Calculated properties

Calculations on MgO3Ti [Cmcm] with r2SCAN yield a hole mass (harmonic mean over directions) of 0.791 m_e.
Calculations on scheelite-type CaMoO4 [I41/a] with r2SCAN yield a hole mass (harmonic mean over directions) of 2.155 m_e.
Calculations on Ba2Ca4SeTe5 [C2/m] with r2SCAN yield a hole mass (harmonic mean over directions) of 0.402 m_e.
With PBEsol, we obtain for LaYZn2As2O2 [P21/m] (2 + 2 superlattice) (remark: doubtful) a hole mass (harmonic mean over directions) of 0.310 m_e.
With r2SCAN, we obtain for SnGeS4 [P2221] (2 + 2 superlattice) (remark: doubtful) a hole mass (harmonic mean over directions) of 0.693 m_e.
Calculations on BaC4Sr [C2/m] (periodic 2/2 multilayer) with PBEsol (remark: doubtful) yield a hole mass (harmonic mean over directions) of 3.002 m_e.
Calculations on AgAl2S3Br [Cm] with r2SCAN (remark: doubtful) yield a hole mass (harmonic mean over directions) of 1.537 m_e.
With r2SCAN, we obtain for ZnCd5S2Te4 [P3m1] a hole mass (harmonic mean over directions) of 0.298 m_e.
Calculations on BiLiSrTe3 [P21/m] with r2SCAN yield a hole mass (harmonic mean over directions) of 0.656 m_e.
Calculations on B2C2LiNa [P-3m1] (periodic 3/3 multilayer) with PBEsol yield a hole mass (harmonic mean over directions) of 0.589 m_e.
Calculations on CdHgSe2 [I-42d] with MGGAC yield a hole mass (harmonic mean over directions) of 0.231 m_e.
With r²SCAN+D3(BJ), we obtain for HfS2Se6TiZr2 [Pm] (periodic 1/1 multilayer) a hole mass (harmonic mean over directions) of 0.305 m_e and a median energy of the optical transitions of 2.764 eV.
Calculations on Pb2Mg2Sn2Te3Se3 [Pm] (1 + 1 superlattice) with rMS-RPBEl (remark: doubtful: the gap is so narrow that the bands may be inverted) yield a hole mass (harmonic mean over directions) of 0.379 m_e.
With BEEF-vdW, we obtain for ZnCdC2N4 [P-3m1] (3 + 3 superlattice) (remark: doubtful) a hole mass (harmonic mean over directions) of 0.798 m_e.
With r2SCAN, we obtain for AgN2P [I-42d] a hole mass (harmonic mean over directions) of 1.284 m_e.
With r2SCAN, we obtain for GeO4Si [P2221] (periodic 2/2 multilayer) (remark: doubtful) a hole mass (harmonic mean over directions) of 3.478 m_e.
Calculations on P2Ru2SSe [Pc] (periodic 2/2 multilayer) with mTASK yield a hole mass (harmonic mean over directions) of 0.602 m_e.
Calculations on Al2MgSe4 [P-42m] with SCAN (remark: doubtful) yield a hole mass (harmonic mean over directions) of 0.891 m_e.
Calculations on BiBrSr2 [R-3m] with mBEEF yield a hole mass (harmonic mean over directions) of 0.458 m_e.
Calculations on BaN2Sn [I-42d] with GLLB-SC yield a hole mass (harmonic mean over directions) of 1.569 m_e.
Calculations on wurtzite-derived N3SbZn2 with r2SCAN yield a hole mass (harmonic mean over directions) of 0.364 m_e.
With r2SCAN, we obtain for AgGaSSe [Pmm2] (periodic 1/1 multilayer) (remark: doubtful) a hole mass (harmonic mean over directions) of 0.264 m_e.
Calculations on AlAsRb [C2/m] with HSE06 yield a hole mass (harmonic mean over directions) of 0.424 m_e.
With r2SCAN, we obtain for AlSiSb [P3m1] a hole mass (harmonic mean over directions) of 0.205 m_e.
Experiment gives InSe (γ, R3m) a hole mass of 0.73 m_e (in the basal plane, photoluminescence). With HSE06, we obtain for InSe [Pnnm] a hole mass (harmonic mean over directions) of 0.457 m_e and a median energy of the optical transitions of 4.247 eV.
Calculations on AsCs2PPb2 [R3m] (periodic 2/2 multilayer) with PBEsol yield a hole mass (harmonic mean over directions) of 0.418 m_e.
With r2SCAN, we obtain for CuMgP2Y [P3m1] a hole mass (harmonic mean over directions) of 0.280 m_e, a shear modulus (Hill average) of 52.20 GPa, a Young's modulus (Hill average) of 129.9 GPa, an elastic constant C11 of 181.9 GPa, an elastic constant C12 of 53.01 GPa and an elastic constant C13 of 51.75 GPa.
Calculations on Ba2SSeSr2Te2 [Pm] (periodic 2/2 multilayer) with LDA yield a hole mass (harmonic mean over directions) of 0.413 m_e.
With revTPSS, we obtain for GeMg2N4Si [I-4] (remark: doubtful) a hole mass (harmonic mean over directions) of 1.411 m_e.
Calculations on Al2PSbSi2 [Pc] (periodic 2/2 multilayer) with r2SCAN yield a hole mass (harmonic mean over directions) of 0.319 m_e.
Calculations on K2TaNbO6 [R3m] (1 + 1 superlattice) with PBEsol (remark: doubtful) yield a hole mass (harmonic mean over directions) of 1.460 m_e.
With TASK, we obtain for OSn [Pmn21] a hole mass (harmonic mean over directions) of 0.782 m_e.